Cu (copper) [Fm-3m, #225], S at a vacancy trap site, S adjacent to 12 Cu by RPBE on rescaled r²SCAN geometries (remark: not checked against measurements) → binding energy of interstitial S to the vacancy (positive if they attract, without zero-point energy) 2.61 eV, binding energy of interstitial S to the vacancy (positive if they attract, with zero-point energy from r2SCAN) 2.65 eV
CuAl2 (copper dialuminide) [I4/mcm, #140], sulfur trapped by the aluminum vacancy, S adjacent to 4 Al and 2 Cu by RPBE on rescaled r²SCAN geometries (remark: not checked against measurements) → binding energy of interstitial S to the vacancy (positive if they attract, without zero-point energy) 1.20 eV, binding energy of interstitial S to the vacancy (positive if they attract, with zero-point energy from r2SCAN) 1.21 eV